bare HfO$_2$($\bar{1}$11) (monoclinic), reaction GaMe3 → GaMe2* + Me* (dissociative adsorption), simulation cell of area 1.31 nm² by r²SCAN+rVV10 (remark: the saddle may be that of another motion; charges from the smooth valence density) → total Bader charge of the atoms that came from the gas (at the transition state) 0.11 e
β-Si$_3$N$_4$(0001) at surface densities of 6.0 F nm⁻² and 6.0 NH nm⁻², etch step (*N)2SiF2 + H2O(g) → (*N)SiF2(OH) + *NH (H2O breaking the Si-N back bond; once the site has reacted with 1 HF; the site also has a dative bond to *NH2), in-plane cell area of 1.50 nm² by r²SCAN+rVV10 (remark: other bonds change too; charges from the smooth valence density) → total Bader charge of the atoms that came from the gas (with the products adsorbed) -0.36 e